Compound & Space group & System & Functional & Remark & Result & experiment \\
\hline
Ti2CSi & P21/m & (100) surface, 9.3 Å film & GGA-PBE & - & WF 3.50 eV & - \\
Mo1 N1 W1 & R3m, rhombohedral & - & GGA-PBEsol & - & E_f -0.32 eV per atom & - \\
rock-salt NaBr & Fm-3m & (110) surface, 10.5 Å film & GGA-PBE & doubtful: it includes the strain energy of another functional's geometry & E_surf 0.26 J m⁻² & NaBr (Fm-3m): surface energy = 0.178 J/m² ((001) face, extrapolated to 0 K, cleavage or contact angle) \\
C1 Si5 & Imm2, orthorhombic & - & MACE-MPA-0 (machine-learned potential) & doubtful: it relaxed to a cell whose proportions differ from the given one's by over 8% & volume per atom 16.3 Å³ per atom & - \\
Sc3InGa2N6 & C2/m & - & GGA-PBE & - & ρ 5.804 g/cm^3; mean nearest-neighbour distance 2.169 Å; a 10.06 Å; lattice constant b 4.478 Å; unit-cell edge length c 6.351 Å; conventional unit-cell parameter β 108.8 deg & - \\
CdI2-type manganous iodide & - & - & WC & not the ground state & net magnetization 1.67 μB/atom & - \\
Ge1 N4 Si2 (010) & P2_1/m, monoclinic & 4.4 Å slab & WC & doubtful: it includes the strain energy of another functional's geometry & E_surf 2.70 J m⁻² & - \\
hexagonal gallium monophosphide (11-20) & - & 3.8 Å slab & GGA-PBEsol & - & electron affinity (EA) 3.89 eV & GaP (F-43m): electron affinity = 4 eV (300 K) \\